Calculated properties

[LDA (VWN)] (111)-oriented δ′-LiAl₃ surface (Pm3̄m), 9.3 Å film (remark: doubtful: it includes the strain energy of another functional's geometry): surface energy = 0.93 J/m²
[GGA-PBEsol] (100)-oriented FeTeS surface (Pmn2₁), 3.6 Å film (remark: doubtful): surface energy = 0.92 J/m²
[r²SCAN] (101̄0)-oriented HfZr₂N₃ surface (P3̄m1), 5.6 Å film (remark: doubtful: it includes the strain energy of another functional's geometry): surface energy = 2.58 J/m²
[GGA-PBEsol] WAl12 (Im-3), (001) surface, 3.8 Å film (remark: doubtful: it includes the strain energy of another functional's geometry): surface energy = 1.48 J/m²
[GGA-PBE] (112̄0)-oriented NiAgIn₃ surface (P3m1), 7.0 Å film: surface energy = 0.59 J/m²
[vdW-DF] TiMoCu2 (Pmn21), (100) surface, 8.8 Å film: surface energy = 1.63 J/m²
[r²SCAN] (100)-oriented InBiGaAlSb₄ surface (I4̄), 15.9 Å film (remark: doubtful: it includes the strain energy of another functional's geometry): surface energy = 0.35 J/m²
[GGA-PBEsol] (0001)-oriented Ni₂In₃ surface (P3̄m1), 5.3 Å film: surface energy = 1.13 J/m²